When In2AlN3 in Cmc21 is calculated with DD-r2SCANH with spin-orbit coupling, the difference between the lowest direct and fundamental band gaps (E_dir − Eg) in DD-r2SCANH is 0.00 eV.
We ran DD-r2SCANH with spin-orbit coupling on beta-gallium(II) selenide and found that its difference between the lowest direct and fundamental band gaps (E_dir − Eg) in DD-r2SCANH is 0.00 eV.
When monoclinic InNb₃O₉ in Cc is calculated with DD-r2SCANH with spin-orbit coupling, the difference between the lowest direct and fundamental band gaps (E_dir − Eg) in DD-r2SCANH is 0.00 eV.
We ran DD-r2SCANH with spin-orbit coupling on orthorhombic BaO₃ in Aea2 and found that its difference between the lowest direct and fundamental band gaps (E_dir − Eg) in DD-r2SCANH is 0.00 eV.
We ran DD-r2SCANH with spin-orbit coupling on monoclinic ZnBe₂Te₃ in Cc and found that its difference between the lowest direct and fundamental band gaps (E_dir − Eg) in DD-r2SCANH is 0.50 eV.
We ran DD-r2SCANH with spin-orbit coupling on orthorhombic strontium selenogallate in Cccm and found that its difference between the lowest direct and fundamental band gaps (E_dir − Eg) in DD-r2SCANH is 0.13 eV.
When orthorhombic CsPrHgSe₃ in Cmcm is calculated with DD-r2SCANH (remark: 4f levels left out), the difference between the lowest direct and fundamental band gaps (E_dir − Eg) in DD-r2SCANH is 0.00 eV.
When CsNdTe2 in R-3m is calculated with DD-r2SCANH (remark: 4f levels left out), the difference between the lowest direct and fundamental band gaps (E_dir − Eg) in DD-r2SCANH is 0.74 eV.
When trigonal HgAsO₃ in P-31m is calculated with DD-r2SCANH with spin-orbit coupling, the difference between the lowest direct and fundamental band gaps (E_dir − Eg) in DD-r2SCANH is 0.33 eV.
When rhombohedral Ba₃Bi₂O₈ in R-3m is calculated with DD-r2SCANH with spin-orbit coupling, the difference between the lowest direct and fundamental band gaps (E_dir − Eg) in DD-r2SCANH is 0.00 eV.
We ran DD-r2SCANH with spin-orbit coupling on monoclinic Na₂ThSe₃ in C2/m and found that its difference between the lowest direct and fundamental band gaps (E_dir − Eg) in DD-r2SCANH is 0.04 eV.
We ran DD-r2SCANH with spin-orbit coupling on tetragonal ordered CdTe₀.₂S₀.₈ in I-4m2 and found that its difference between the lowest direct and fundamental band gaps (E_dir − Eg) in DD-r2SCANH is 0.00 eV.